DFT results

CaAu5Ga2 (Immm); r2SCAN; real part of the dielectric function at 633 nm: -14; ε2 at 633 nm: 17
Ca2Pt4AuSi3 (P-4m2); r2SCAN; real part of the dielectric function at 633 nm: -8.4; ε2 at 633 nm: 15
VMnFe₆ (#200); r2SCAN; real part of the dielectric function at 633 nm: 1.7; ε2 at 633 nm: 30
Ti₂PdCu (#139); r2SCAN; real part of the dielectric function at 633 nm: -5.5; ε2 at 633 nm: 13